DFT results

Task: estimate the r2SCAN+rVV10 result for V_O defect in the interface region of a-HfO$_{2}$ on a-SiO$_{2}$, interface model 2 (1.2 Å into the amorphous SiO2 from interface 1, total charge 0, reaction: Si-Si + a free H atom → Si• + H-Si, or a bridge of H) (remark: one path at one site in one model; not checked against measurements).
Answer: forward barrier 0.05 eV, reverse barrier 0.71 eV and reaction energy (final less initial state) -0.66 eV

Task: estimate the r2SCAN+rVV10 result for the removal of one surface atom as H2O(g) on hydroxylated α-quartz SiO$_{2}$(0001) with 9.7 geminal silanols per nm², after adsorption of 4.2 HF per nm² (1.44 nm² surface cell) (remark: not checked against measurements; a rebuilt layer, which a real surface needn't reach; an upper bound).
Answer: removal energy (at the easiest site found, with any ligands taken from the surface) 0.59 eV

Q: What does HSE06 on r2SCAN geometries give for a Zn atom (bonded to 4 O; 3.29 Å from the defect) at an O vacancy (charge +2; the missing O was bonded to 1 In and 3 Zn; nearest metals In at 2.0 Å, Zn at 2.0 Å, Zn at 2.3 Å, Zn at 3.1 Å and Zn at 3.2 Å) in amorphous InGaZnO$_{4}$ with a low mass density of 4.75 g cm⁻³ (remark: such values missed their lab check; a learned potential made the glass)?
A: The quadrupole coupling C_Q of ⁶⁷Zn is -23.6 MHz.

Q: What does r2SCAN meta-GGA give for zinc blende Al0.83Sc0.17N with In on 16.7% of the cation sites (stress-free, one quasi-random Al32Sc8In8N48 cell) (remark: not checked against measurements)?
A: The lattice constant a is 4.554 Å.